Sc3Rh2In3 (space group P-62m) by PBEsol → elastic stiffness coefficient c33 128.9 GPa, elastic stiffness coefficient c44 51.76 GPa, ν_H 0.312, polycrystalline longitudinal sound velocity 4.674 km/s, S-wave velocity of the polycrystalline material 2.445 km/s, Debye temperature from elastic constants 304.1 K
HfZrV2Ge2 (space group #107) by HISS → elastic stiffness coefficient c33 340.8 GPa, elastic stiffness coefficient c44 113.9 GPa, ν_H 0.264
RbZn4P2As (space group #123) by PBEsol → elastic stiffness coefficient c33 56.00 GPa, elastic stiffness coefficient c44 14.95 GPa, ν_H 0.266, polycrystalline longitudinal sound velocity 3.795 km/s, S-wave velocity of the polycrystalline material 2.143 km/s, Debye temperature from elastic constants 258.4 K
LiNa2CuO2 (space group #139) by PBEsol → elastic stiffness coefficient c33 257.6 GPa, elastic stiffness coefficient c44 15.91 GPa, ν_H 0.258, polycrystalline longitudinal sound velocity 5.575 km/s, S-wave velocity of the polycrystalline material 3.182 km/s, Debye temperature from elastic constants 438.1 K
RhCo2Al4 (space group #166) by PBEsol → elastic stiffness coefficient c33 281.5 GPa, elastic stiffness coefficient c44 79.91 GPa, ν_H 0.262, polycrystalline longitudinal sound velocity 6.913 km/s, S-wave velocity of the polycrystalline material 3.924 km/s, Debye temperature from elastic constants 549.0 K
strontium hexafluoroplumbate (space group #149) by PBEsol → elastic stiffness coefficient c33 49.16 GPa, elastic stiffness coefficient c44 28.32 GPa, ν_H 0.274, polycrystalline longitudinal sound velocity 2.679 km/s, S-wave velocity of the polycrystalline material 1.494 km/s, Debye temperature from elastic constants 187.4 K
LuTiGa (space group #129) by PBEsol → elastic stiffness coefficient c33 158.8 GPa, elastic stiffness coefficient c44 48.10 GPa, Drude plasma energy ħω_p averaged over directions 2.804 eV, ω_p (basal plane) 3.003 eV, unscreened plasma frequency along c 2.358 eV, bulk resistivity × MFP, directional mean 16.64 10⁻¹⁶ Ω m²
Nb4AuC2S (space group #187) by PBEsol → elastic stiffness coefficient c33 326.9 GPa, elastic stiffness coefficient c44 110.2 GPa, ν_H 0.297, polycrystalline longitudinal sound velocity 6.174 km/s, S-wave velocity of the polycrystalline material 3.317 km/s, Debye temperature from elastic constants 457.6 K
K2Ca2SbBi (space group #99) by HSE06 → elastic stiffness coefficient c33 31.13 GPa, elastic stiffness coefficient c44 6.55 GPa, ν_H 0.279, polycrystalline longitudinal sound velocity 3.067 km/s, S-wave velocity of the polycrystalline material 1.700 km/s, Debye temperature from elastic constants 164.6 K
CuAlI4 (space group #82) by PBEsol → elastic stiffness coefficient c33 21.58 GPa, elastic stiffness coefficient c44 12.03 GPa, ν_H 0.188, polycrystalline longitudinal sound velocity 2.007 km/s, S-wave velocity of the polycrystalline material 1.244 km/s, Debye temperature from elastic constants 124.1 K
In2AlP2As (space group #164) by PBEsol → elastic stiffness coefficient c33 124.1 GPa, elastic stiffness coefficient c44 47.34 GPa, ν_H 0.314, polycrystalline longitudinal sound velocity 4.928 km/s, S-wave velocity of the polycrystalline material 2.567 km/s, Debye temperature from elastic constants 317.4 K
In5Ga2P7 (space group #119) by PBEsol → elastic stiffness coefficient c33 104.6 GPa, elastic stiffness coefficient c44 47.30 GPa, ν_H 0.281, hardness (Vickers, empirical estimate) 5.482 GPa, polycrystalline longitudinal sound velocity 5.074 km/s, S-wave velocity of the polycrystalline material 2.799 km/s